Simulation summary

a free-standing (011) film of 8 cation layers cut from polar orthorhombic (Pca21) HfO2 (polar axis c, 1×2 cell, with 1 × (O²⁻ added on the positive face and O²⁻ taken off on the negative face) per 74 Å² cell) was studied in one-shot HSE06 on r2SCAN+rVV10 orbitals and geometries (remark: not checked against measurements; the k-mesh can miss a band edge), where its electron affinity (from the bulk band edge, polarization's positive face) equals 0.91 eV and its electron affinity (from the bulk band edge, polarization's negative face) equals 1.13 eV.
Within r2SCAN+rVV10, a slab model of the tetragonal Hf0.5Zr0.5O2 (112) surface (P42/nmc, free-standing, 12 cation layers) (hkl relative to a 3.6 Å × 3.6 Å × 5.2 Å cell, alternating Hf and Zr cation planes, unpassivated) (remark: not checked against measurements; it may have no barrier to the lower form; only metastable; the k-mesh can miss a band edge) is found to have an electron affinity (from the bulk band edge, mean of both faces) of 2.44 eV.
Within r2SCAN+rVV10, a freestanding ZrO2 membrane with (-111) faces and 5 cation layers, derived from the monoclinic P21/c polymorph (bare slab, in-plane cell relaxed, areas from the unrelaxed cell) (remark: not checked against measurements; the k-mesh can miss a band edge) is found to have an electron affinity (from the bulk band edge, mean of both faces) of 3.01 eV.
a free-standing slab model of the anatase (I41/amd) TiO2 (110) surface containing 18 cation layers (clean surface) was studied in one-shot HSE06 on r2SCAN+rVV10 orbitals and geometries (remark: not checked against measurements; one-shot gaps come out too wide in this compound; the k-mesh can miss a band edge), where its electron affinity (from the bulk band edge, mean of both faces) equals 3.94 eV.
Within r2SCAN+rVV10, a free-standing (101) film of 5 cation layers cut from rutile (P42/mnm) GeO2 (bare) (remark: not checked against measurements; the k-mesh can miss a band edge) is found to have an electron affinity (from the bulk band edge, mean of both faces) of 5.33 eV.
Within r2SCAN+rVV10, a free-standing (0001) film of 6 cation layers cut from layered hexagonal (P63/mmc) GaN (orientation given in the axes of a 3.3 × 3.3 × 4.7 Å cell, both faces clean) (remark: not checked against measurements; the k-mesh can miss a band edge) is found to have an electron affinity (from the bulk band edge, mean of both faces) of 3.16 eV.